DFT results

We ran DFT (PBEsol) on a 6-atom Ti cluster on bare θ-TaN(0001), ending in Ta (lowest heaped or upright form) and found that its minimum intra-cluster Ti-Ti bond length is 2.21 Å, its shortest adsorbate–Ta(surface) distance is 2.60 Å, its net Bader charge of the cluster is 1.78 e, its net spin magnetisation of the cluster by Hirshfeld partitioning is 0.5 μB and its E_adh (vs. isolated cluster at its as-adsorbed geometry, positive if bound) is 17.21 eV.
We ran r2SCAN+rVV10 on a 4-atom Ti cluster on TiN(111) terminated by a complete O layer at the positions of the next N layer (lowest flat-lying form) (remark: its magnetic state differs between methods; an idealized termination) and found that its minimum intra-cluster Ti-Ti bond length is 2.76 Å, its shortest adsorbate–O(surface) distance is 1.89 Å, its net spin magnetisation of the cluster by Hirshfeld partitioning is 6.0 μB and its E_adh (vs. isolated cluster at its as-adsorbed geometry, positive if bound) is 13.87 eV.